H–Si(110) (every top-layer Si singly H-terminated), reaction Si-H* + HfCp(NMe2)3 → Si-Hf(C5H5)(NMe2)2* + HNMe2 (HfCp(NMe2)3 = (cyclopentadienyl)tris(dimethylamido)hafnium), 1.25 nm² supercell, gas pressure 10 Pa
functional: transition-state theory on r2SCAN+rVV10
remark: this method missed its lab check on sticking probabilities; a higher saddle may lie on the way
lg(r_net / s⁻¹) per site, competing pathways excluded, T = 150 °C: -4.4
lg(r_net / s⁻¹) per site, competing pathways excluded, T = 250 °C: -4.1
lg(r_net / s⁻¹) per site, competing pathways excluded, T = 350 °C: -3.9
lg(r_net / s⁻¹) per site, competing pathways excluded, T = 450 °C: -3.7

clean (111) surface of copper, reaction Ta(NtBu)(NMe2)3 → C10H26N4Ta* + H* (by C-H scission; Ta(NtBu)(NMe2)3 = (tert-butylimido)tris(dimethylamido)tantalum) at a full inhibitor layer of butanethiol (bound by BuSH → C4H9S* + ½ H2; 6.1 per nm²), less one molecule per cell,, surface cell area 1.48 nm²
functional: rev-vdW-DF2//r2SCAN+rVV10
remark: not checked against measurements; a surface atom is drawn up, over an unknown barrier; an unconfirmed saddle; its electronic state is in doubt
ΔE‡ relative to the separated reactants: 2.29 eV
activation energy from the adsorbed state: 2.88 eV
ΔETS = ETS(with inhibitor) − ETS(without inhibitor), best site on each surface: 2.73 eV

methylated a-SiO2 representing SiOCH, with surface densities of 2.8 nm⁻² for Si-CH3 and 1.4 nm⁻² for OH, reaction O-H* + Ru(EtCp)2 → O-Ru(EtCp)* + EtCpH (Ru(EtCp)2 = bis(ethylcyclopentadienyl)ruthenium) at a full inhibitor layer of (3-aminopropyl)triethoxysilane (bound by APTES + H* → SiC7H18NO2* + C2H6O; 0.7 per nm²), 1.45 nm² supercell, gas pressure 10 Pa
functional: transition-state theory on r2SCAN+rVV10
remark: not checked against measurements; one patch of a glass that a learned potential made; the slab may have a lower form; with estimated vibrations
log10 A (s⁻¹), reaction from the adsorbed state, 250 °C: 13.2
log10 of the forward rate constant from the adsorbed state (s⁻¹) at 250 °C: -12.1

clean (0001) surface of ruthenium, reaction Hf(NMe2)4 → Hf(NMe2)3* + NMe2* (Hf(NMe2)4 = tetrakis(dimethylamido)hafnium) at a full inhibitor layer of CF3C2H4SH (bound by CF3C2H4SH → C3H4SF3* + ½ H2; 5.7 per nm²), 1.57 nm² supercell, gas pressure 10 Pa
functional: transition-state theory on optB88-vdW//r2SCAN+rVV10
remark: not checked against measurements; a surface atom is drawn up, over an unknown barrier; from a constrained structure, not a true saddle; the final products' energy is unknown; the inhibitors move aside, over an unknown barrier; with estimated vibrations
lg(r_net / s⁻¹) per site, competing pathways excluded, T = 150 °C: -82.8
lg(r_net / s⁻¹) per site, competing pathways excluded, T = 250 °C: -68.3
lg(r_net / s⁻¹) per site, competing pathways excluded, T = 350 °C: -58.3

a-HfO2 with an OH site density of 6.7 sites/nm², reaction O-H* + GaCl3 → O-GaCl2* + HCl at a full inhibitor layer of aniline (bound by aniline + OH* → C6H6N* + H2O; 4.2 per nm²), less one molecule per cell,, 1.19 nm² supercell, gas pressure 10 Pa
functional: transition-state theory on HSE06-D3(BJ)//r2SCAN+rVV10
remark: not checked against measurements; one patch of a glass that a learned potential made; with estimated vibrations
Arrhenius activation energy for reaction from the adsorbed state (250 °C): 0.58 eV
log10 of the forward rate constant from the adsorbed state (s⁻¹) at 250 °C: 7.5
log10 of the reverse rate constant in s⁻¹ at 250 °C: 8.1
Ea for desorption of the gaseous product (Arrhenius, 250 °C): 0.34 eV
log10 k_des (k_des in s⁻¹) for the gaseous product at 250 °C: 12.8
decadic logarithm of the reaction probability per incident molecule at 250 °C: 0.0

clean (111) surface of platinum, reaction Hf(NMe2)4 → C8H23HfN4* + H* (by C-H scission; Hf(NMe2)4 = tetrakis(dimethylamido)hafnium) at a full inhibitor layer of butanal (bound by butanal → C4H7O* + ½ H2; 5.4 per nm²), less one molecule per cell,, 1.67 nm² supercell, gas pressure 10 Pa
functional: transition-state theory on rev-vdW-DF2//r2SCAN+rVV10
remark: not checked against measurements; a product has no bond to the surface, and might desorb; assumes that the H is carried off; the reference layer relaxed to a lower form; with estimated vibrations
lg(r_net / s⁻¹) per site, competing pathways excluded, T = 150 °C: -11.0
lg(r_net / s⁻¹) per site, competing pathways excluded, T = 250 °C: -10.1
lg(r_net / s⁻¹) per site, competing pathways excluded, T = 350 °C: -9.4

wurtzite CoO(0001) with 5.7 bridging OH per nm² (a model of cobalt's native oxide), reaction O-H* + Mo(PhEt)2 → O-Mo(PhEt)(PhEt·H)* (Mo(PhEt)2 = bis(ethylbenzene)molybdenum), 1.40 nm² cell
functional: r2SCAN+rVV10
bond distance of the new H-C bond in the final state: 1.12 Å
bond distance of the new Mo-O bond in the final state: 1.97 Å

TiN(100) (clean surface), reaction MoO2Cl2 → MoO2Cl* + Cl* at a full inhibitor layer of 1,3-diisopropylimidazol-2-ylidene (bound by IiPr → C9H15N2* + ½ H2; 1.7 per nm²), less one molecule per cell,, 1.78 nm² supercell, gas pressure 10 Pa
functional: transition-state theory on optB88-vdW//r2SCAN+rVV10
remark: not checked against measurements; its electronic state is in doubt; the product can fall back, so it assumes a further step that takes 1 s; with estimated vibrations
lg(r_net / s⁻¹) per site, competing pathways excluded, T = 250 °C: -4.9
lg(r_net / s⁻¹) per site, competing pathways excluded, T = 400 °C: -3.6
lg(r_net / s⁻¹) per site, competing pathways excluded, T = 550 °C: -2.7